BEEF-vdW gives the (001) face of tetragonal Pd₈Pt (No. 139) (5.8 Å film) a workfunction of 5.4 eV.
DFT-PBEsol gives a (101̄0) slab of CuMg₅ (about 9 Å thick ({11-20} on the underlying hexagonal axes), with Zn for the outermost Mg) a workfunction of 4.1 eV.
r²SCAN+SOC gives the (100) face of tetragonal AgMg₂BaSi (No. 107) (6.8 Å film) a workfunction of 3.4 eV.
DFT-PBEsol gives the (101) surface of NbPd2Al3 (P4/mmm) (11.3 Å film) a workfunction of 4.5 eV.
TM predicts that the (101̄1) face of rhombohedral SnPd₄Y₂ (No. 166) (11.6 Å film) has a workfunction of 3.4 eV.
BEEF-vdW predicts that the (100) surface of Th2Pd2In (P4/mbm) (3.9 Å film) has a workfunction of 3.4 eV.
r²SCAN+SOC predicts that the (110) surface of ZrAuGa (F-43m) (13.2 Å film) has a workfunction of 4.0 eV.
DFT-r2SCAN predicts that the (101) face of tetragonal In₄CuAu (No. 123) (14.8 Å film) has a workfunction of 4.1 eV.
DFT-HSE06 predicts that the (010) face of monoclinic BiAg₅Te₆ (No. 12) (6.2 Å film) has a workfunction of 4.9 eV.
r²SCAN+rVV10 gives the (11-20) surface of Zr2NiP2 (P63/mmc) (5.6 Å film) a workfunction of 4.1 eV.
DFT-HSE06 predicts that N substituting for S (site 3 of 7) in a sheet of ordered WS₁.₄Se₀.₆ (1 in 14) (remark: doubtful) has a workfunction of 5.4 eV.
HSE06+D3(BJ) gives a sheet of TaMo2S3Se3 (Cm) (1 layer) (remark: doubtful) a workfunction of 5.8 eV.
DFT-r2SCAN predicts that the (110) face of orthorhombic Ir₄FeRu (No. 47) (4.4 Å film) has a workfunction of 5.3 eV.
DFT-HSE06 predicts that the (100) face of tetragonal CuAg₄ (No. 129) (8.6 Å film) has a workfunction of 4.1 eV.
r²SCAN-L predicts that the (100) face of tetragonal Al₂Ni₂Sc (No. 129) (3.8 Å film) has a workfunction of 3.9 eV.
HISS gives the (100) face of orthorhombic FeMnGe (No. 62) (12.8 Å film) a workfunction of 3.4 eV.
DFT-PBEsol gives a (110) film of AuAg4 (about 9 Å thick ({210} on the underlying cubic axes), with In for the outermost Ag) a workfunction of 4.2 eV.
DFT-PBEsol predicts that the (112̄0) face of hexagonal VMoCr₂N₄ (No. 187) (6.9 Å film) (remark: doubtful) has a workfunction of 4.1 eV.
r²SCAN+rVV10 gives the (110) surface of CoB (I41/amd) (5.2 Å film) a workfunction of 5.4 eV.
DFT-r2SCAN gives the (10-10) surface of Li2IrSi3 (P63/mmc) (12.9 Å film) a workfunction of 3.8 eV.
DFT-r2SCAN predicts that the (110) surface of ZrPtZn2 (F-43m) (8.9 Å film) has a workfunction of 4.1 eV.
r²SCAN+D3(BJ) gives the (112̄0) face of hexagonal NbTa₂ZrN₄ (No. 187) (4.5 Å film) a workfunction of 4.0 eV.
DFT-HSE06 gives the (101̄0) face of hexagonal Cu₂Si (No. 189) (21.9 Å film) a workfunction of 4.7 eV.
r²SCAN+rVV10 gives the (110) surface of NbNi2Sn (Fm-3m) (8.7 Å film) a workfunction of 4.6 eV.